zircon-type hafnium(IV) silicate, substitutional fluorine on the oxygen site paired with an oxygen vacancy defect (FO–VO), charge 0, spin 1/2, about Cs symmetry, nucleus: Si with 2 O at 1.69 Å, with the most spin; HSE06 (remark: this charge is never the stable one; the isotropic part lacks core polarization); principal ²⁹Si hyperfine value (smallest in size) 38.0 MHz; principal ²⁹Si hyperfine value (middle in size) 42.8 MHz; principal ²⁹Si hyperfine value (largest in size) -135 MHz